Computed values

Calculations on the neutral point defect Vac<sub>H</sub> (site 2 of 2) in lithium rhodium hydride Li<sub>3</sub>RhH<sub>4</sub> (Cmcm) (48-atom cell, from the pure elements) with mBEEF (remark: doubtful: it includes the strain energy of another functional's geometry) yield a formation enthalpy of 1.45 eV.

With BEEF-vdW, we obtain for the (10-10) surface of Fe-Co-Pt compound FeCo<sub>4</sub>Pt (P6/mmm) (13.8 Å film) a work function φ of 4.56 eV.